With transition-state theory on PBEsol with r²SCAN+rVV10's prefactor, we obtain for a single Cu adatom at an A-type step on Cu(111) with 50% Si in the edge row, at every other site (remark: the same calculation in r2SCAN+rVV10 missed its lab check on barriers; the added element's arrangement is assumed; the prefactor is assumed, and may be tenfold off) an exchange rate per path for step descent at 25 °C of 3.8e+08 s⁻¹, an exchange rate per path for step descent at 100 °C of 2.1e+09 s⁻¹, an exchange rate per path for step descent at 250 °C of 1.5e+10 s⁻¹ and an exchange rate per path for step descent at 400 °C of 4.6e+10 s⁻¹.
Calculations on Ti replacing Al in ordered Ga0.125Al0.875N (Cm) (alloy with ordered site occupancy, 4b crystallographic site with 4 adjacent nitrogen atoms, 1.89 Å away on average) with r2SCAN (remark: the spin is unsure) yield a number of unpaired electrons in the +1 charge state of 0.0, a number of unpaired electrons in the 0 charge state of 1, a number of unpaired electrons in the -1 charge state of 2, a Ti local moment for q = 0 (PAW sphere) of 0.84 μB and a Ti local moment for q = -1 (PAW sphere) of 1.49 μB.
With r²SCAN-D4//ωB97X-D3(BJ), we obtain for dissociative electron attachment to gas-phase SiHClBrI yielding Cl⁻ and SiHBrI (remark: not checked against measurements) a thermochemical threshold at 0 K of 0.84 eV.
Calculations on the etch step (*O)3Si(OH) + H2O(g) → (*O)2Si(OH)2 + *OH (H2O breaking the Si-O back bond, with a neighbouring group of the surface as the proton's relay) on amorphous SiO2 slab terminated with OH at an areal density of 4.1 nm⁻² (surface Si with pre-reaction bonds to O of 1.59, 1.62, 1.64 and 1.65 Å, of which the 1.65 Å one breaks, lateral cell area 1.45 nm²) with transition-state theory on r²SCAN+rVV10 (remark: this method missed its lab check on barriers; a higher saddle may lie on the way; one patch of a glass that a learned potential made; one site of one small amorphous model; the surface is metastable, as it has a lower form) yield a log base 10 of the number of barrier crossings per second per open site from the gas at 250 °C and 1 Torr of -5.5, a log base 10 of the number of barrier crossings per second per open site from the gas at 600 °C and 1 Torr of -2.7, a log10 of the elementary-step rate constant in s⁻¹ from the adsorbed state at T = 25 °C of -11.0, a log10 of the elementary-step rate constant in s⁻¹ from the adsorbed state at T = 250 °C of -1.3 and a log10 of the elementary-step rate constant in s⁻¹ from the adsorbed state at T = 600 °C of 3.8.